When the Al adatom on the Al-terminated (100) surface of CsCl-type OsAl (ideal cut, lowest-energy termination) is calculated with r2SCAN + transition-state theory with r2SCAN vibrations (remark: this method missed its lab check on pure metals' adatoms; uses lower magnetic states in which it wasn't relaxed), the log₁₀(D_d / cm² s⁻¹) at 300 °C is -7.3, the log₁₀ δD (surface mass transport, cm³/s, 100 °C, stoichiometric) is -36.6, the log₁₀ δD (surface mass transport, cm³/s, 300 °C, stoichiometric) is -26.9 and the log₁₀ δD (surface mass transport, cm³/s, 400 °C, stoichiometric) is -24.2.
We ran PBEsol + transition-state theory with r2SCAN vibrations on the Pd adatom on Pd₂Si(0001) (Fe₂P prototype, Pd/Si termination) (ideal cut, lowest-energy termination) (remark: the same calculation in r2SCAN missed its lab check on pure metals' adatoms; the vibrations may not be converged with the k-points; the crystal distorts easily, so it may depend on the cell; may be far off, as the crystal is nearly unstable) and found that its log₁₀(D_d / cm² s⁻¹) at 300 °C is -8.4, its log₁₀ δD (surface mass transport, cm³/s, 100 °C, stoichiometric) is -27.6, its log₁₀ δD (surface mass transport, cm³/s, 300 °C, stoichiometric) is -21.8 and its log₁₀ δD (surface mass transport, cm³/s, 400 °C, stoichiometric) is -20.2.